Simulation summary

Calculations on a Zn atom (bonded to 4 O at 1.86 to 2.04 Å) in a-InGaZnO4 (low density, 5.53 g/cc) (defect-free, quenched sample 8) with LAK on r2SCAN geometries (remark: such values missed their lab check; a learned potential made the glass) yield a quadrupole coupling C_Q of ⁶⁷Zn of -27.4 MHz.